Calculated properties

formula	space group	case	method	remark	result
tetragonal Sc<sub>2</sub>Rh<sub>5</sub>GaB<sub>2</sub>	P4/mbm, #127	r²SCAN geometry	HSE06	-	ρ₀λ product along a (constant mean free path approximation) 40.5 ×10⁻¹⁶ Ω m²; (ρ₀λ)_c, constant mean free path 21.6 ×10⁻¹⁶ Ω m²; constant-mean-free-path ρλ (harmonic mean over the three principal axes) 31.4 ×10⁻¹⁶ Ω m²
W on Se's site beside a vacancy of Se across the layer in free-standing monolayer 2H-WSe2	-	-	HSE06	not checked against measurements	binding energy of the complex (positive means attraction) for neutral defects 0.67 eV
the gas-phase reaction SiCl2(CH3)2 → SiCl2(CH2)(CH3) + H	-	-	a collision-limit estimate on CCSD(T)//PBE0-D3(BJ) with Lindemann falloff	not checked against measurements	log₁₀ k<sub>ub</sub> (s⁻¹), upper bound at T = 300 °C and p(N<sub>2</sub>) = 100 Pa -21.2
Si(111) with a full top-site H termination (one H per top Si atom) after adsorbing 0.9 HCl per nm²	-	reaction HCl(g) → HCl(surface, split or whole), surface area of 1.15 nm² per cell	r2SCAN+rVV10	this method missed its lab check on metals; a rebuilt layer, which a real surface needn't reach	mean energy of reaction for building up this coverage from zero -0.31 eV
the reaction AlH(CH3)2F* → AlH(CH3)2* + F* on Al/Rh-terminated RhAl(110)	-	-	harmonic transition-state theory on optB88-vdW//rev-vdW-DF2	the same calculation in rev-vdW-DF2 missed its lab check on barriers; a bond is so stretched that an adsorbate may be little more than its pieces	log10 of the backward rate constant in site⁻¹ s⁻¹ at 300 °C and unit coverages 9.3
HF/AcOH-induced Si–Ge scission in SiH<sub>2</sub>(GeH<sub>3</sub>)-GeH<sub>3</sub> (a cluster mimicking SiGe) in aqueous medium	-	3 additional explicit water molecules, 1 M preassociated etchant, associative pathway	r2SCAN-D4/SMD//B3LYP-D4	this method missed its lab check; in ωB97M-V/SMD it lies below a neighboring minimum, so is no barrier from that side	ΔG of TS2 vs. separated reactants (Si–Ge cleavage, 25 °C) 91.5 kJ mol⁻¹; Gibbs free energy of TS3 (H transfer) relative to the separated reactants at 25 °C 78.1 kJ mol⁻¹
elementary step cyclo-CH(O)CHCHCHCH* → (Cp)* + O* over Mo(321)	-	-	RPBE//rev-vdW-DF2	not checked against measurements	ΔE<sub>rxn</sub> (species adsorbed separately) -2.06 eV
SiH<sub>3</sub>SiHSiH<sub>3</sub>* decomposition to SiH<sub>3</sub>SiH* + SiH<sub>3</sub>* on an Si-terminated IrSi(011) slab with axes labelled so that b < a < c	-	-	harmonic transition-state theory on optB88-vdW//rev-vdW-DF2	the same calculation in rev-vdW-DF2 missed its lab check on barriers	log10 of the backward rate constant in site⁻¹ s⁻¹ at 300 °C and unit coverages 0.5
reaction Rh(cod)(Cp)* + H* → Rh(cod)* + CpH* on Rh(211)	-	cod: 1,5-cyclooctadiene	r2SCAN+rVV10//rev-vdW-DF2	this method puts whole depositions too far uphill; the slab's lower magnetic state isn't used	ΔE<sub>rxn</sub> (species adsorbed separately) -1.26 eV
non-crystalline In–Ga–Zn oxide with [In]:[Ga]:[Zn] = 1:3:2	-	O atom (bonded to 1 In, 1 Ga and 2 Zn; to 1 In, 1 Ga and 1 Zn without the defect; 3.08 Å from the defect) at an O vacancy (charge 0; the missing O was bonded to 1 In and 2 Ga; nearest metals Ga at 1.5 Å, Ga at 1.6 Å, In at 2.7 Å, Zn at 3.3 Å and In at 3.5 Å)	r2SCAN	such values missed their lab check; a learned potential made the glass	oxygen-17 quadrupolar coupling C_Q -2.92 MHz; quadrupole asymmetry parameter η 0.47
gas-phase reaction B(NMe2)(OH)2 → B(OH)2 + NMe2	-	-	ωB97M(2)//PBE0-D3(BJ)	not checked against measurements	bond-breaking enthalpy at 298 K 492.1 kJ mol⁻¹
W at the coincidence boundary between Mo (110) and 3C-SiC (111) terminated by Si	-	A = 0.84 nm² per solute, coincidence lattice of 6:5 surface meshes, azimuthal rotation 19.5°, SiC strained by 2.3% and 0.2%	PBEsol	the same calculation in r2SCAN missed its lab check; an idealized interface, with no sites tried inside the SiC; includes a transfer of charge that parted faces wouldn't have	Rice-Wang strengthening energy per solute atom (positive = strengthening, negative = embrittling), solute remaining on the SiC surface 2.45 eV
NH<sub>2</sub>/NH-terminated a-Si<sub>3</sub>N<sub>4</sub> (4.3 NH<sub>2</sub> nm⁻², 4.3 NH nm⁻²)	-	Si atom (bonded to H and 3 Cl, and to N of the surface) of intact adsorbed SiHCl3, adsorbate coverage of 0.86 per nm²	r2SCAN on r2SCAN+rVV10 geometries	one small patch, and a learned potential made the glass; the surface is metastable, as it has a lower form	Bader atomic charge q(Si) in the electronic ground state 2.82 e; QTAIM charge of Si in the presence of the core hole, including the hole's charge 2.09 e; core-hole-induced increase in the adsorbate's Bader electron count (overestimates CT) 0.33
non-crystalline In–Ga–Zn oxide with [In]:[Ga]:[Zn] = 4:2:3	-	In atom (bonded to 6 O; 3.61 Å from the defect) at interstitial H (charge +1; as a hydroxyl; nearest metals Zn at 2.4 Å, In at 2.5 Å, Zn at 2.5 Å, In at 2.6 Å and In at 2.6 Å)	r2SCAN	not checked against measurements; a learned potential made the glass; without the cell's charged background, about 0.2 eV higher per unit of positive charge; with the core hole its sign may differ	ΔE<sub>B</sub>(In 1s, initial state) with respect to the pristine-film In average -0.50 eV; ΔE<sub>B</sub>(In 1s, initial state) with respect to the same site in the defect-free cell 0.06 eV
bare Co(0001)	-	MoCl5 adsorbed on a full inhibitor layer of 3-hexyne (bound by hexyne → C6H9* + ½ H2; 3.4 per nm²), 1.47 nm² cell	r2SCAN+rVV10	not checked against measurements; the adsorbed precursor is ionized, so this holds only at about one per cell	adsorption energy of the intact molecule, negative when bound -1.82 eV
bare (100) face of TiN	-	reaction [C5H7O2]* + HfCl4 → Cl* + [C5H7O2]HfCl3* at a full inhibitor layer of acetylacetone (enol) (bound by Hacac → C5H7O2* + ½ H2; 3.4 per nm²), less one molecule per cell,, A = 1.78 nm² per cell	r2SCAN+rVV10	not checked against measurements; in the adsorbed product the ligand only bridges to the surface	E(adsorbed products) − E(separated reactants) -1.63 eV